First-principles data

r²SCAN+rVV10 run on AlBi2Ge5 (Pm) finished: magnetic moment = 0.00 μB/atom